Simulation summary

r²SCAN gives VIr2Zn (space group P4/mmm, tetragonal) (+2% biaxial strain in the (001) plane, other dimensions held) an average nearest-neighbor distance ⟨d_NN⟩ of 2.640 Å, a minimum distance from Ir to its nearest neighbors of 2.618 Å and a largest Ir–ligand distance in the first coordination shell of 2.882 Å.

HSE06 predicts that Cs3SeO4H (space group P-43m, cubic) (on the lattice of Cs3SO4H) has an average nearest-neighbor distance ⟨d_NN⟩ of 2.250 Å and a ⟨d_NN⟩ (Se site, 4-fold coordination) of 1.641 Å.

rev-vdW-DF2 predicts that HfPtS2Se2 (space group Cm, monoclinic) (on the lattice of TiPtS2Se2) has an average nearest-neighbor distance ⟨d_NN⟩ of 2.463 Å and a ⟨d_NN⟩ (Hf site, 6-fold coordination) of 2.579 Å.

HSE06 predicts that Ba4CaSe5 (space group R-3m, rhombohedral) (on the lattice of Ba4CaTe5) has an average nearest-neighbor distance ⟨d_NN⟩ of 3.440 Å and a ⟨d_NN⟩ (Se site, 6-fold coordination) of 3.458 Å.

r²SCAN predicts that Hg4S3Te (space group R3m) (on the lattice of Cd4S3Te) has an average nearest-neighbor distance ⟨d_NN⟩ of 2.577 Å and a ⟨d_NN⟩ (Hg site, 4-fold coordination) of 2.624 Å.

r²SCAN gives YGaSi2 (space group P4/mmm, tetragonal) (on the lattice of YGaAl2) an average nearest-neighbor distance ⟨d_NN⟩ of 2.981 Å and a ⟨d_NN⟩ (Si site, 12-fold coordination) of 2.997 Å.

r²SCAN predicts that RbScO2 (space group P63/mmc, hexagonal) (+2% uniaxial strain along [1-100], other dimensions held) has an average nearest-neighbor distance ⟨d_NN⟩ of 2.336 Å, a minimum distance from O to its nearest neighbors of 2.166 Å and a largest O–ligand distance in the first coordination shell of 2.194 Å.

HSE06 predicts that YBS3 (space group C2/m, monoclinic) (+2.25% biaxial strain in the (001) plane, other dimensions held) has an average nearest-neighbor distance ⟨d_NN⟩ of 2.101 Å, a minimum distance from Y to its nearest neighbors of 2.788 Å and a largest Y–ligand distance in the first coordination shell of 3.066 Å.

HSE06 predicts that LaAgCdSb2 (space group P3m1, trigonal) (+3% shear strain between [11-20] and [1-100]) has an average nearest-neighbor distance ⟨d_NN⟩ of 2.920 Å, a minimum distance from La to its nearest neighbors of 3.205 Å and a largest La–ligand distance in the first coordination shell of 4.044 Å.

r2SCAN+D3(BJ) gives SiSTe (space group R-3m, rhombohedral) (+1.5% biaxial strain in the (0001) plane, other dimensions held) an average nearest-neighbor distance ⟨d_NN⟩ of 2.491 Å, a minimum distance from Si to its nearest neighbors of 2.404 Å and a largest Si–ligand distance in the first coordination shell of 2.404 Å.

PBEsol predicts that PtCuAsS2 (space group Cmc21, orthorhombic) (on the lattice of PtCuPS2) has an average nearest-neighbor distance ⟨d_NN⟩ of 2.238 Å and a ⟨d_NN⟩ (As site, 4-fold coordination) of 2.372 Å.

r²SCAN predicts that TaMo5Rh2 (space group P-4m2, tetragonal) (on the lattice of TaV5Rh2) has an average nearest-neighbor distance ⟨d_NN⟩ of 2.470 Å and a ⟨d_NN⟩ (Mo site, 14-fold coordination) of 2.803 Å.